Calculated properties

r2SCAN gives strontium stannate (Cmcm) (uniaxially strained by +1.6% along [100]) a strain energy per atom of 3.198 meV/atom and a uniaxial stress (tension positive) of 4.795 GPa.
r2SCAN predicts that ordered Mg0.6Zn0.4O (C2/m) (ε_biax = -1.5% in the (010) plane) has a strain energy per atom of 5.124 meV/atom and an average in-plane stress (σ_xx + σ_yy)/2 (tensile > 0) of -5.886 GPa.